DFT results

At the LDA level, tetragonal (P42/nmc) ZrO2 co-doped with 3.12 at.% Sc and 3.12 at.% Ta (cation basis) (fully relaxed Zr30ScTaO64 supercell, one special quasi-random structure) (remark: the same calculation in r2SCAN+rVV10 missed its lab check; functionals disagree widely) shows a one third of the trace of the static dielectric tensor at fixed strain of 44.2, a lowest principal static κ at fixed strain of 20.7, an ε2^S (static, ε1^S ≤ ε2^S ≤ ε3^S, principal values) of 55.6 and a largest eigenvalue of the static dielectric tensor at fixed strain of 56.2.

At the r2SCAN+rVV10 level, P42/nmc tetragonal ZrO2, Nd on 6.25% of cation sites, compensating O vacancies on 1.56% of O sites (εxx = εyy = +2% referred to the polar phase's (001) plane, this phase's own lowest-energy orientation, one SQS realization, Zr30Nd2O63) (remark: this method missed its lab check; the tetragonal cell is distorted, and is tetragonal only on average) shows a one third of the trace of the static dielectric tensor at fixed strain of 33.3, a clamped out-of-plane static dielectric constant with the c axis lying in the film plane of 38.8, a lowest principal static κ at fixed strain of 20.0, an ε2^S (static, ε1^S ≤ ε2^S ≤ ε3^S, principal values) of 35.0 and a largest eigenvalue of the static dielectric tensor at fixed strain of 44.8.

At the PBEsol level, perovskite-phase LaAlO3 (film orientation: (111), biaxial strain: -2%, SG: C2/m, axes: pseudocubic a ≤ b ≤ c, T: 0 K, single domain, constant strain) (remark: not checked against measurements) shows an average static permittivity ⟨εs⟩ of 23.7, a total (electronic + ionic) out-of-plane dielectric constant of 25.1, a static dielectric constant ε0 in the a direction of 23.6, a static dielectric constant along b of 23.8 and a total (ionic + electronic) dielectric constant in the c direction of 23.7.

According to r2SCAN, P42/nmc tetragonal HfO2, Mg on 9.38% of cation sites, compensating O vacancies on 4.69% of O sites (fully relaxed Hf29Mg3O61 supercell, one special quasi-random structure) (remark: the same calculation in r2SCAN+rVV10 missed its lab check; the tetragonal cell is distorted, and is tetragonal only on average; nearer to cubic than to tetragonal) has a one third of the trace of the static dielectric tensor at fixed strain of 28.0, a lowest principal static κ at fixed strain of 24.3, an ε2^S (static, ε1^S ≤ ε2^S ≤ ε3^S, principal values) of 26.1 and a largest eigenvalue of the static dielectric tensor at fixed strain of 33.8.

At the LDA level, perovskite BaTiO3 with 2 Ta substituting for Ti and 1 Ba vacancy per 8 formula units (Cm symmetry, lowest in energy of the configurations tested, zero-stress cell, axes apc ≤ bpc ≤ cpc, single domain at constant strain and 0 K) (remark: the same calculation in r2SCAN+rVV10 missed its lab check; the cell is polar, so this may be a frozen ferroelectric's response) shows an average static permittivity ⟨εs⟩ of 82.3, a static dielectric constant ε0 in the a direction of 95.3, a static dielectric constant along b of 95.3 and a total (ionic + electronic) dielectric constant in the c direction of 56.5.

According to LDA, NaCl-type MgO (film orientation: (111), biaxial strain: -2%, SG: R-3m, axes: pseudocubic a ≤ b ≤ c, T: 0 K, single domain, constant strain) (remark: not checked against measurements; r2SCAN+rVV10 misses the rise in permittivity seen in real (Be,Mg)O films) has an average static permittivity ⟨εs⟩ of 8.63, a total (electronic + ionic) out-of-plane dielectric constant of 8.65, a static dielectric constant ε0 in the a direction of 8.63, a static dielectric constant along b of 8.63 and a total (ionic + electronic) dielectric constant in the c direction of 8.63.

At the PBEsol level, rutile-type TiO2 with 1 Ca on the Ti sublattice and 2 F on the O sublattice per 16-formula-unit cell (lowest-energy ordering found, stress-free lattice, symmetry P1, ideal rutile axes chosen so that a ≤ b, single domain, mechanically clamped response at 0 K) (remark: the same calculation in r2SCAN+rVV10 missed its lab check; the rutile cell can't hold a distortion that may lower it; undoped rutile TiO2 comes out much too soft) shows an average static permittivity ⟨εs⟩ of 216, a static dielectric constant ε0 in the a direction of 147, a static dielectric constant along b of 160 and a total (ionic + electronic) dielectric constant in the c direction of 341.

At the r2SCAN+rVV10 with PBEsol's Born charges and ε∞ level, rutile TiO2 with 2 In for Ti and 2 interstitial H in 8 formula units (lowest arrangement found, stress-free, space group Ima2, the ideal rutile cell's axes a ≤ b, single domain at 0 K and fixed strain) (remark: this method missed its lab check; undoped rutile TiO2 comes out much too soft) shows an average static permittivity ⟨εs⟩ of 41.7, a static dielectric constant ε0 in the a direction of 41.6, a static dielectric constant along b of 41.6 and a total (ionic + electronic) dielectric constant in the c direction of 42.1.

According to LDA, P42/nmc tetragonal ZrO2, Sr on 6.25% of cation sites, compensating O vacancies on 3.12% of O sites (εxx = εyy = +2% referred to the polar phase's (111) plane, this phase's own lowest-energy orientation, one SQS realization, Zr30Sr2O62) (remark: the same calculation in r2SCAN+rVV10 missed its lab check; linear only in small fields) has a one third of the trace of the static dielectric tensor at fixed strain of 44.9, a static permittivity normal to the film at fixed strain, with its fourfold axis at about 55° to the film's normal of 26.2, a lowest principal static κ at fixed strain of 22.5, an ε2^S (static, ε1^S ≤ ε2^S ≤ ε3^S, principal values) of 38.2 and a largest eigenvalue of the static dielectric tensor at fixed strain of 74.1.

At the r2SCAN+rVV10 with PBEsol's Born charges and ε∞ level, perovskite-phase SrTiO3 ((111) film at +0.5% biaxial strain, space group Cc, pseudocubic axes a ≤ b ≤ c, single domain at 0 K and fixed strain) (remark: this method missed its lab check; a very soft mode makes the permittivity uncertain normal to the film; functionals disagree over twofold along one direction; functionals disagree on how polar it is; the cell is polar, so this may be a frozen ferroelectric's response; its symmetry isn't settled; omits the quantum motion that keeps real SrTiO3 non-polar) shows an average static permittivity ⟨εs⟩ of 385, a total (electronic + ionic) out-of-plane dielectric constant of 321, a static dielectric constant ε0 in the a direction of 299, a static dielectric constant along b of 428 and a total (ionic + electronic) dielectric constant in the c direction of 428.

According to r2SCAN+rVV10, cerium-doped tetragonal-phase HfO2 (P42/nmc), doping level 6.25% of cation sites (fully relaxed Hf30Ce2O64 supercell, one special quasi-random structure) (remark: this method missed its lab check; functionals disagree widely) has a one third of the trace of the static dielectric tensor at fixed strain of 73.6, a lowest principal static κ at fixed strain of 18.4, an ε2^S (static, ε1^S ≤ ε2^S ≤ ε3^S, principal values) of 98.5 and a largest eigenvalue of the static dielectric tensor at fixed strain of 103.9.

According to r2SCAN+rVV10, layer-doped Pca21 HfO2 (Y cation fraction 6.25%, adjacent cation planes parallel to the ab plane filled in succession, charge compensated by vacancies on 1.56% of the O sublattice) (no applied stress or strain, modeled with a Hf30Y2O63 cell) has a one third of the trace of the static dielectric tensor at fixed strain of 21.2, an ε11^S (static, a = long axis) of 18.9, an ε22^S (static) of 22.3 and an εcc(0) at fixed strain, c being the polar axis of 22.4.

According to r2SCAN+rVV10, P42/nmc tetragonal Hf0.5Zr0.5O2, Gd on 6.25% of cation sites, compensating O vacancies on 1.56% of O sites (εxx = εyy = -1% referred to the polar phase's (111) plane, this phase's own lowest-energy orientation, one SQS realization, Hf15Zr15Gd2O63) (remark: this method missed its lab check; the tetragonal cell is distorted, and is tetragonal only on average; functionals disagree widely) has a one third of the trace of the static dielectric tensor at fixed strain of 45.1, a static permittivity normal to the film at fixed strain, with its fourfold axis at about 55° to the film's normal of 48.3, a lowest principal static κ at fixed strain of 22.8, an ε2^S (static, ε1^S ≤ ε2^S ≤ ε3^S, principal values) of 36.2 and a largest eigenvalue of the static dielectric tensor at fixed strain of 76.2.

According to r2SCAN, (Si, Ce) co-doped monoclinic ZrO2 (P21/c) with 6.25% Si and 6.25% Ce on the cation sites (fully relaxed Zr28Si2Ce2O64 supercell, one special quasi-random structure) (remark: the monoclinic phase is strongly distorted) has a one third of the trace of the static dielectric tensor at fixed strain of 20.3, a lowest principal static κ at fixed strain of 17.6, an ε2^S (static, ε1^S ≤ ε2^S ≤ ε3^S, principal values) of 20.3 and a largest eigenvalue of the static dielectric tensor at fixed strain of 23.0.

At the PBEsol level, the polar o-phase of Hf0.5Zr0.5O2 (Pca2₁) ((111) film, +1% biaxial strain, one Hf16Zr16O64 SQS) (remark: not checked against measurements) shows a one third of the trace of the static dielectric tensor at fixed strain of 25.3, an out-of-plane static dielectric constant at fixed strain of 24.6, an ε∞ (mean) of 5.33, an ε11^S (static, a = long axis) of 21.9, an ε22^S (static) of 28.1 and an εcc(0) at fixed strain, c being the polar axis of 25.9.

According to r2SCAN, Hf0.5Zr0.5O2 (polar orthorhombic Pca2₁) doped with Sc on 6.25% of the cation sublattice and charge-balanced by vacancies on 1.56% of O sites ((111) film, +2% biaxial strain, one Hf15Zr15Sc2O63 SQS) (remark: not checked against measurements) has a one third of the trace of the static dielectric tensor at fixed strain of 26.8, an out-of-plane static dielectric constant at fixed strain of 24.9, an ε∞ (mean) of 4.81, an ε11^S (static, a = long axis) of 21.5, an ε22^S (static) of 28.3 and an εcc(0) at fixed strain, c being the polar axis of 30.7.

According to r2SCAN+rVV10, ZrO2 (polar orthorhombic Pca2₁) doped with Ca on 3.12% of the cation sublattice and charge-balanced by vacancies on 1.56% of O sites ((111) film, +1% biaxial strain, one Zr31CaO63 SQS) (remark: not checked against measurements) has a one third of the trace of the static dielectric tensor at fixed strain of 26.2, an out-of-plane static dielectric constant at fixed strain of 26.1, an ε∞ (mean) of 4.98, an ε11^S (static, a = long axis) of 21.9, an ε22^S (static) of 27.6 and an εcc(0) at fixed strain, c being the polar axis of 29.1.

At the r2SCAN+rVV10 level, tetragonal (P42/nmc) Hf0.5Zr0.5O2 co-doped with 12.5 at.% Sc and 12.5 at.% Nb (cation basis) (fully relaxed Hf12Zr12Sc4Nb4O64 supercell, one special quasi-random structure) (remark: this method missed its lab check) shows a one third of the trace of the static dielectric tensor at fixed strain of 51.2, a lowest principal static κ at fixed strain of 19.1, an ε2^S (static, ε1^S ≤ ε2^S ≤ ε3^S, principal values) of 56.4 and a largest eigenvalue of the static dielectric tensor at fixed strain of 78.1.

At the r2SCAN+rVV10 level, tetragonal (P42/nmc) ZrO2 with Si on 12.5% of the cation sites, with the dopants filling adjacent cation planes in turn, normal to the polar phase's a axis (stress-free, Zr28Si4O64 cell) (remark: this method missed its lab check; the tetragonal cell is distorted, and is tetragonal only on average) shows a one third of the trace of the static dielectric tensor at fixed strain of 27.6, a lowest principal static κ at fixed strain of 18.6, an ε2^S (static, ε1^S ≤ ε2^S ≤ ε3^S, principal values) of 30.9 and a largest eigenvalue of the static dielectric tensor at fixed strain of 33.2.

At the r2SCAN+rVV10 level, Ce-substituted Pca2₁ Hf0.5Zr0.5O2, 6.25% of cation sites ((001) film, +2% biaxial strain, one Hf15Zr15Ce2O64 SQS) (remark: not checked against measurements) shows a one third of the trace of the static dielectric tensor at fixed strain of 26.6, an out-of-plane static dielectric constant at fixed strain of 27.5, an ε∞ (mean) of 5.03, an ε11^S (static, a = long axis) of 22.2, an ε22^S (static) of 30.0 and an εcc(0) at fixed strain, c being the polar axis of 27.5.

At the HSE06 level, Nd-doped monoclinic ZrO2 (P21/c) with Nd on 6.25% of cation sites and charge-compensating vacancies on 1.56% of O sites (fully relaxed Zr30Nd2O63 supercell, one special quasi-random structure) shows a one third of the trace of the static dielectric tensor at fixed strain of 19.8, a lowest principal static κ at fixed strain of 16.8, an ε2^S (static, ε1^S ≤ ε2^S ≤ ε3^S, principal values) of 20.5 and a largest eigenvalue of the static dielectric tensor at fixed strain of 21.9.

According to HSE06, tetragonal (P42/nmc) HfO2 with Al on 12.5% of the cation sites and F on 6.25% of the anion sites (stress-free, one quasi-random Hf28Al4O60F4 cell) (remark: the same calculation in r2SCAN+rVV10 missed its lab check; the tetragonal cell is distorted, and is tetragonal only on average; the cell is held, and may deform if free; functionals disagree widely) has a one third of the trace of the static dielectric tensor at fixed strain of 27.7, a lowest principal static κ at fixed strain of 17.9, an ε2^S (static, ε1^S ≤ ε2^S ≤ ε3^S, principal values) of 30.1 and a largest eigenvalue of the static dielectric tensor at fixed strain of 35.1.

According to r2SCAN, P42/nmc tetragonal Hf0.5Zr0.5O2, Er on 18.8% of cation sites, compensating O vacancies on 4.69% of O sites (fully relaxed Hf13Zr13Er6O61 supercell, one special quasi-random structure) (remark: the same calculation in r2SCAN+rVV10 missed its lab check; the tetragonal cell is distorted, and is tetragonal only on average; nearer to cubic than to tetragonal) has a one third of the trace of the static dielectric tensor at fixed strain of 30.9, a lowest principal static κ at fixed strain of 26.8, an ε2^S (static, ε1^S ≤ ε2^S ≤ ε3^S, principal values) of 27.0 and a largest eigenvalue of the static dielectric tensor at fixed strain of 38.9.

At the HSE06 level, Ba-doped monoclinic HfO2 (P21/c) with Ba on 6.25% of cation sites and charge-compensating vacancies on 3.12% of O sites (fully relaxed Hf30Ba2O62 supercell, one special quasi-random structure) shows a one third of the trace of the static dielectric tensor at fixed strain of 18.6, a lowest principal static κ at fixed strain of 15.6, an ε2^S (static, ε1^S ≤ ε2^S ≤ ε3^S, principal values) of 18.5 and a largest eigenvalue of the static dielectric tensor at fixed strain of 21.6.